Computed values

β-Ga2O3 in C2/m, vacancy of Ga next to interstitial H
functional: HSE
remark: the host may rearrange around v_Ga–H_i(+1); v_Ga–H_i can rearrange into a lower defect
metastable donor level (+/0) above E_v: 1.96 eV
metastable donor level (+/0) below E_c: 2.22 eV

monoclinic HfO2 in P21/c, S on O's site next to Sn on Hf's site
functional: HSE
remark: a level of S_O–Sn_Hf may be missing
metastable double acceptor level (-/2-) above E_v: 4.27 eV
metastable double acceptor level (-/2-) below E_c: 1.42 eV

GaAs, O–vacancy complex (O_As–v_As)
functional: r²SCAN
remark: O_As–v_As(-2) can rearrange into a lower defect; the host may rearrange around O_As–v_As(-2); O_As–v_As can rearrange into a lower defect
metastable double acceptor level (-/2-) above E_v: 0.86 eV

monoclinic ordered Hf₀.₅Zr₀.₅O₂ in Pc, monoclinic, Al–Y complex (Al_Hf–Y_Hf), ordered alloy phase
functional: HSE
remark: the host may rearrange around Al_Hf–Y_Hf(0)
metastable acceptor level (0/-) above E_v: 1.71 eV
metastable acceptor level (0/-) below E_c: 3.88 eV

monoclinic ZrO₂, Si–vacancy complex (Si_Zr–v_Zr)
functional: r²SCAN
metastable double acceptor level (-/2-) above E_v: 0.97 eV
metastable triple acceptor level (2-/3-) above E_v: 0.71 eV

bixbyite In₂O₃, C–Si complex (C_O–Si_In)
functional: HSE
remark: C_O–Si_In(+5) has rearranged away from the named sites; C_O–Si_In(+5) may not be converged
metastable transition level (6+/5+) above E_v: 0.40 eV
metastable transition level (6+/5+) below E_c: 2.20 eV

α-Al₂O₃, Ge–Zr complex (Ge_Al–Zr_Al)
functional: HSE
metastable double donor level (2+/+) above E_v: 5.25 eV
metastable double donor level (2+/+) below E_c: 2.86 eV
metastable donor level (+/0) above E_v: 4.10 eV
metastable donor level (+/0) below E_c: 4.01 eV

zinc-blende AlAs in F-43m, O on As's site next to Te on As's site
functional: HSE
metastable double donor level (2+/+) above E_v: 1.12 eV
metastable double donor level (2+/+) below E_c: 0.97 eV

monoclinic ZnGaInO₄ in P2/m, monoclinic, zinc divacancy (v_Zn–v_Zn), ordered alloy phase
functional: HSE
remark: v_Zn–v_Zn can rearrange into a lower defect
metastable double acceptor level (-/2-) above E_v: 2.16 eV
metastable double acceptor level (-/2-) below E_c: 0.82 eV
metastable triple acceptor level (2-/3-) above E_v: 1.89 eV
metastable triple acceptor level (2-/3-) below E_c: 1.09 eV

HfSiO4 in I41/amd, N on O's site
functional: PBE0
remark: N_O(+5) may not be converged; the host may rearrange around N_O(+5)
metastable transition level (5+/4+) above E_v: 1.32 eV

wurtzite AlN in P63mc, O on N's site
functional: r²SCAN
metastable donor level (+/0) above E_v: 4.69 eV
metastable acceptor level (0/-) above E_v: 4.53 eV

alpha-quartz SiO2 in P3221, B on Si's site next to F on O's site
functional: HSE
remark: B_Si–F_O(-2) has rearranged away from the named sites
metastable double acceptor level (-/2-) above E_v: 6.12 eV
metastable double acceptor level (-/2-) below E_c: 1.66 eV

cubic Y2O3 in Ia-3, F on O's site
functional: PBE0
metastable donor level (+/0) above E_v: 5.47 eV
metastable acceptor level (0/-) above E_v: 5.46 eV

hexagonal La₂O₃, Ge–N complex (Ge_La–N_O)
functional: HSE
metastable transition level (4+/3+) above E_v: 1.56 eV
metastable transition level (4+/3+) below E_c: 3.74 eV
metastable double donor level (2+/+) above E_v: 2.59 eV
metastable double donor level (2+/+) below E_c: 2.71 eV
metastable donor level (+/0) above E_v: 1.55 eV
metastable donor level (+/0) below E_c: 3.75 eV

GaN, C–H complex (C_Ga–Hᵢ)
functional: r²SCAN
metastable double donor level (2+/+) above E_v: 1.62 eV
metastable donor level (+/0) above E_v: 1.66 eV

ZnSe, vacancy–H complex (v_Zn–Hᵢ)
functional: HSE
remark: the host may rearrange around v_Zn–H_i(+1)
metastable donor level (+/0) above E_v: 0.31 eV
metastable donor level (+/0) below E_c: 2.11 eV

C-type Sc₂O₃, Zr–Zr complex (Zr_Sc–Zr_Sc)
functional: HSE
metastable double donor level (2+/+) above E_v: 4.77 eV
metastable double donor level (2+/+) below E_c: 0.93 eV
metastable donor level (+/0) above E_v: 4.70 eV
metastable donor level (+/0) below E_c: 0.99 eV

anatase (TiO₂), Al–Mg complex (Al_Ti–Mg_Ti)
functional: r²SCAN
metastable double acceptor level (-/2-) above E_v: 0.67 eV
metastable triple acceptor level (2-/3-) above E_v: 0.44 eV

tetragonal GeO₂, N–Si complex (N_O–Si_Ge)
functional: HSE
remark: N_O–Si_Ge(+4) has rearranged away from the named sites
metastable transition level (4+/3+) above E_v: 0.80 eV
metastable transition level (4+/3+) below E_c: 2.94 eV

β-Si₃N₄ in P6₃/m, hexagonal, Hf–vacancy complex (Hf_Si–v_N)
functional: r²SCAN
metastable triple donor level (3+/2+) above E_v: -0.28 eV
metastable double donor level (2+/+) above E_v: -0.45 eV

4H-SiC in P63mc, Sc on Si's site next to interstitial F
functional: r²SCAN
metastable acceptor level (0/-) above E_v: 1.30 eV
metastable double acceptor level (-/2-) above E_v: 0.96 eV

Si2N2O in Cmc21, B on Si's site next to a vacancy of N
functional: HSE
remark: B_Si–v_N can rearrange into a lower defect
metastable donor level (+/0) above E_v: 0.65 eV
metastable donor level (+/0) below E_c: 5.96 eV
metastable acceptor level (0/-) above E_v: 5.42 eV
metastable acceptor level (0/-) below E_c: 1.19 eV
metastable double acceptor level (-/2-) above E_v: 5.24 eV
metastable double acceptor level (-/2-) below E_c: 1.36 eV